Computed values

Calculations on trigonal AgAlSSe in P3m1 with SevenNet-0 (machine-learned potential) yield an energy of formation of -0.60 eV/atom. Calculations on monoclinic lead dioxide (PbO2) in C2/m (under 6 GPa pressure) with SevenNet-0 (machine-learned potential) yield a lowest optical phonon at the zone centre (negative if imaginary) of 69.98 cm⁻¹.